| Compound | Symmetry | System | Method | Remark | Result |
|---|---|---|---|---|---|
| initially bare amorphous HfO2, with O replaced by 2 Cl at 0.8 per nm² | - | recoil ejection of Cl from the surface, single trajectory, Cl bonded to 2 Hf atoms of the slab and 0.44 Å lower than the highest atom, given 7.342 eV of kinetic energy along the outward normal, 1.19 nm² supercell, T = 0 K | r²SCAN molecular dynamics | the fragment may still share charge with the slab where its flight was stopped; a learned potential made the glass | E⊥(Cl) at t = 74.79 fs 2.23 eV; E⊥(Cl) at t = 89.89 fs 1.98 eV |
| β-Si3N4(0001) with 6.0 NH2/nm² and 6.0 NH/nm² | - | band of the bend of NH bonded to two Si (3 modes per cell) at the reacting site before the step N-H* + HfCl4 → N-HfCl3* + HCl, slab model with a cell area of 1.5 nm² | DFT-PBEsol | not checked against measurements; rough, from few k-points | per-cell infrared absorption intensity summed over x and y in the surface plane 630 km/mol |
| step SiH4* + Br* -> SiH3* + HBr* over Sc/Si-terminated ScSi(010), axes c < a < b | - | - | harmonic transition-state theory on optB88-vdW//rev-vdW-DF2 | the same calculation in rev-vdW-DF2 missed its lab check on barriers | log10(kf/s⁻¹) at 200 °C, per site at unit coverages -13.3; log10(kf/s⁻¹) at 300 °C, per site at unit coverages -8.7; log10(kf/s⁻¹) at 400 °C, per site at unit coverages -5.5; log10 of the reverse rate coefficient in s⁻¹ per surface site at 300 °C, for unit coverages of the reacting species 11.2 |
| Ga2O3 (amorphous) | - | O atom (bonded to 3 Ga at 1.83 to 2.16 Å), defect-free quenched configuration #5 | LAK on r²SCAN geometries | such values missed their lab check; a learned potential made the glass | oxygen-17 quadrupolar coupling C_Q 5.71 MHz |
| hydroxylated rutile SnO2(110) with 4.7 terminal OH and 4.7 bridging OH per nm² | - | reaction O-ZnMe* + H2O → O-Zn(OH)* + CH4 (co-reactant's ligand exchange; following O-H* + ZnMe2 → O-ZnMe* + CH4; the grafted Zn is bonded to one O and one OH of the surface), 1.29 nm² simulation cell | HSE06-D3(BJ)//r²SCAN+rVV10 | r2SCAN+rVV10 missed its lab check on barriers; other bonds change too; sensitive to the slab's thickness | reverse barrier from the adsorbed products 1.43 eV |
| reaction Co(tmeda)Cl2* → CoCl2* + tmeda* on Co/Si-terminated CoSi2(110) | - | tmeda: tetramethylethylenediamine | harmonic transition-state theory on rev-vdW-DF2 | this method missed its lab check on barriers; the path may rise further; only an estimate, as no saddle converged | log10(kf/s⁻¹) at 200 °C 6.3; log10(kf/s⁻¹) at 300 °C 7.6; log10(kf/s⁻¹) at 400 °C 8.5; log10 of the reverse rate coefficient in s⁻¹ per surface site at 300 °C, for unit coverages of the reacting species 3.7; log10 of the fraction of gas-phase collisions with the surface that lead to reaction at 300 °C 0.0 |
| diamond cubic Si | Fd-3m | Au on Si's site next to interstitial vanadium (V, which isn't a vacancy), net spin 1 μB at charge +1 and 2 μB at charge 0 | HISS | may be a broken-symmetry spin state; such values missed their lab check | full width at half maximum of the emission band at 0 K for hole capture at charge 0 0.11 eV |
| Si dangling bond (backed by two C and one O) with added H near the interface of SiO2 on 3C-SiC(001) | - | 0.7 Å into the 3C-SiC from interface 1 | hybrid DFT (HSE06) | one site in one model; shallow levels aren't counted; a lower structure may be missing | stable charge across the gap of 3C-SiC 0.00 e |
| amorphous CaMgSi2O6 | - | reaction Ca-O + NH3 → Ca-NH2 + H-O of one molecule with one Ca-O bond, at one 2.36 Å bond picked as typical, with the attacked Ca bonded to 6 O, and the leaving O to 1 Si, 1 Mg and 1 Ca at angles of 104° and 129° to the bond | transition-state theory on r²SCAN+rVV10 | not checked against measurements; a learned potential made the glass; other bonds change too; the search is unsure in glasses with a metal; includes the molecule's move from another atom, where it may react more easily; the attacked bond doesn't fully break; no tunnelling or back reaction | common logarithm of the rate constant in s⁻¹ at T = 400 °C, given a molecule neighboring the bond -4.6; common logarithm of the rate constant in s⁻¹ at T = 900 °C, given a molecule neighboring the bond 2.9 |
| diffusion of the pair of substitutional S and a vacancy on Ni sites along the (011) twin boundary in MnP-type NiSi | - | - | DFT (r2SCAN) | not checked against measurements | migration barrier along [01-1] 2.42 eV |
| added cobalt atom in amorphous SiO2 with OH/Si = 1/6 | - | charge +2, Fermi level at the gap centre, ⟨lowest-energy site⟩ averaged over the simulation cells | HSE06 on r²SCAN geometries | not checked against measurements; the glass is a bond-switching model | solution energy relative to a free cobalt atom -1.88 eV |
| bixbyite In2O3 | - | complex formed by O-site N and In-site Sn (NO–SnIn), charge +1, spin 1/2, on the In site with 6 O at a mean 2.18 Å, about C1 symmetry, nucleus: O with 1 Sn at 2.11 Å and 3 In at 2.21 to 2.29 Å, 2.82 Å from the atom with the most spin | r²SCAN on HSE06 geometries | - | ¹⁷O quadrupole coupling constant 2.65 MHz; atomic spin population (Voronoi partitioning) 0.043 electrons |